Computed values

compound & space group & case & theory & remark & calculated minimum vertical band gap [eV] \\
\hline
potassium tin bromide K$_2$SnBr$_4$ & C2/m & - & evGW0@r2SCAN & - & 4.362 \\
magnesium cadmium selenide MgCdSe$_2$ & Cm & (010)-oriented surface, 4.3 Å thick film & HSE06 & - & 3.365 \\
Li4BaBi2 & R-3m & (10-10) surface, 5.6 Å film & HSE12 & doubtful: the cells may differ in a second way, such as a distortion that only some of them made, so their differences needn't come from the stated change & 1.089 \\
calcium magnesium telluride Ca$_4$MgTe$_5$ & R-3m & (11-20)-oriented surface, 4.4 Å thick film & HSE06 & - & 2.862 \\